Ba2UMnO6 (Fm-3m): calculated and measured properties

Lattice constant a
- calculated, DFT (PBEsol): 8.357 Å
- measured: 8.469 Å ((NH4)3FeF6 type)
- measured: 8.52 Å ((NH4)3FeF6 type)

Curie temperature
- calculated, r2SCAN+U: 46 K
- calculated, r2SCAN+U fit to orders, Monte Carlo: 46 K
- measured: 55 K

Curie-Weiss temperature
- calculated, r2SCAN+U: 56 K
- calculated, r2SCAN+U fit to orders: 56 K
- measured: -5 K ((NH4)3FeF6 type, fit from 77 to 1200 K, magnetic susceptibility)